Computed values

Compound & Symmetry & Case & Functional & Result \\
\hline
Zn2Sn2SbP3 & C2 & - & the study of doping limits (r2SCAN+rVV10, against HSE06's band edges) & n-type doping limit below the CBM 0.20 eV; p-type pinning level E$_{pin}$ − E$_{VBM}$ -0.23 eV \\
Th$_{3}$Ni$_{3}$Ge$_{4}$ & I$\bar{4}$3d & (110) slab, without spin polarization & r2SCAN meta-GGA & surface energy per unit area 1.2 J m-2 \\
Y$_{3}$Cu$_{4}$Si$_{4}$ & Immm & - & r2SCAN meta-GGA & net magnetic moment μ 0.0 μ_B/atom \\
Pb$_{3}$SnS$_{4}$ & Pm$\bar{3}$m & - & HSE06 hybrid DFT & theoretical bandgap energy 0.0 eV \\